First-principles data

According to HISS, a (0 0 1)-oriented perovskite InCrO₃ surface (7.7 Å thin film) (remark: not the ground state) has a CBM depth below vacuum of 3.72 eV.
According to LDA, a (1 1 1)-oriented antifluorite Mg₂Ge surface (Fm3̄m) (7.4 Å thin film) has a CBM depth below vacuum of 2.73 eV.
According to vdW-DF, a (0 0 1)-oriented orthorhombic BaMgO₂ surface (Pnma) (12.0 Å thin film) has a CBM depth below vacuum of 1.37 eV.
According to vdW-DF, a (112̄0)-oriented rhombohedral BaLaNO surface (R3m) (11.3 Å thin film) has a CBM depth below vacuum of 0.38 eV.
According to r2SCAN+SOC, a (112̄0)-oriented hexagonal YSeF surface (P6₃/mmc) (7.9 Å thin film) has a CBM depth below vacuum of 3.17 eV.
At the MS2 level, a (1 1 0)-oriented tetragonal BeGeAs₂ surface (I4̄2d) (15.3 Å thin film) shows a CBM depth below vacuum of 4.72 eV.
According to PBEsol, a (101) thin film of Ra₂TeH₂ (approximately 8 Å thick, indexed in the ordered unit cell, with F on the outermost H sites) has a CBM depth below vacuum of 0.88 eV.
According to HSE06, a (112̄0)-oriented hexagonal KTe surface (P6₃/mmc) (8.3 Å thin film) has a CBM depth below vacuum of 2.75 eV.